First-principles data

Q: What does transition-state theory on rev-vdW-DF2//r²SCAN+rVV10 give for the reaction Ru(EtCp)2 → C14H17Ru* + H* (by C-H scission, on the surface's metal atoms; Ru(EtCp)2 = bis(ethylcyclopentadienyl)ruthenium) at a full inhibitor layer of butanethiol (bound by BuSH → C4H9S* + ½ H2; 5.7 per nm²) on ruthenium (0001) surface with an ordered (2×2) oxygen adlayer in hcp hollows at 1/4 monolayer coverage (surface cell area 1.76 nm², p = 10 Pa) (remark: not checked against measurements; from a constrained structure, not a true saddle; the final products' energy is unknown; with estimated vibrations)?
A: The log10 of net reaction events per site per second at 150 °C, disregarding competing reactions is -66.9, the log10 of net reaction events per site per second at 250 °C, disregarding competing reactions is -54.2 and the log10 of net reaction events per site per second at 350 °C, disregarding competing reactions is -45.6.

Q: What does optB88-vdW//r²SCAN+rVV10 give for the reaction Mo(CO)6 → Mo(CO)5* + CO* at a full inhibitor layer of 2,2,6,6-tetramethyl-3,5-heptanedione (enol) (bound by Hthd → C11H19O2* + ½ H2; 1.7 per nm²) on bare TiN(100) slab (slab cell with a surface area of 1.78 nm²) (remark: not checked against measurements)?
A: The reaction energy to the adsorbed products, relative to the separated reactants is -0.17 eV.

Task: estimate the r²SCAN+rVV10 result for the reaction O-H* + Hf(OiPr)4 → O-Hf(OiPr)3* + iPrOH (Hf(OiPr)4 = tetraisopropoxohafnium) at a full inhibitor layer of aniline (bound by aniline + OH* → C6H6N* + H2O; 4.2 per nm²) on amorphous HfO₂ with 6.7×10¹⁴ OH/cm² (slab cell with a surface area of 1.19 nm²) (remark: not checked against measurements; a surface atom is drawn up, over an unknown barrier; one patch of a glass that a learned potential made).
Answer: reaction energy to the adsorbed products, relative to the separated reactants 0.04 eV and reaction energy between isolated reactants and isolated products 0.63 eV

Q: What does transition-state theory on optB88-vdW//r²SCAN+rVV10 give for bis(acetylacetonato)dioxomolybdenum adsorbed on a full inhibitor layer of (dimethylamino)trimethylsilane (bound by SiMe3(NMe2) → SiC5H14N* + ½ H2; 2.0 per nm²) on bare tungsten(110) (surface cell area 1.48 nm², p = 10 Pa) (remark: not checked against measurements; the inhibitors move aside, over an unknown barrier; with estimated vibrations)?
A: The log10(θ) at adsorption-desorption equilibrium for the intact molecule, 250 °C, reactions ignored is 0.0.

Task: estimate the transition-state theory on optB88-vdW//r²SCAN+rVV10 result for the reaction O-H* + Ru(EtCp)2 → O-Ru(EtCp)* + EtCpH (Ru(EtCp)2 = bis(ethylcyclopentadienyl)ruthenium) at a full inhibitor layer of trimethoxy(phenyl)silane (bound by SiPh(OMe)3 + H* → SiC8H11O2* + CH4O; 2.1 per nm²), less one molecule per cell, on amorphous SiO2 with 4.1 OH per nm² (1.45 nm² cell, gas at 10 Pa) (remark: not checked against measurements; one patch of a glass that a learned potential made; the reference layer relaxed to a lower form; the slab has a lower form; with estimated vibrations).
Answer: log10 of the rate coefficient for desorption of the gaseous product in s⁻¹ at 250 °C 0.7

Q: What does transition-state theory on optB88-vdW//r²SCAN+rVV10 give for the reaction [C4H3S]* + HfCp(NMe2)3 → NMe2* + [C4H3S]Hf(C5H5)(NMe2)2* (HfCp(NMe2)3 = (cyclopentadienyl)tris(dimethylamido)hafnium) at a full inhibitor layer of thiophene (bound by thiophene → C4H3S* + ½ H2; 4.7 per nm²) on bare copper(111) (surface cell area 1.48 nm², p = 10 Pa) (remark: not checked against measurements; a structure isn't fully relaxed; from a constrained structure, not a true saddle; the final products' energy is unknown; with estimated vibrations)?
A: The log10 of net reaction events per site per second at 150 °C, disregarding competing reactions is -38.1, the log10 of net reaction events per site per second at 250 °C, disregarding competing reactions is -31.4 and the log10 of net reaction events per site per second at 350 °C, disregarding competing reactions is -26.7.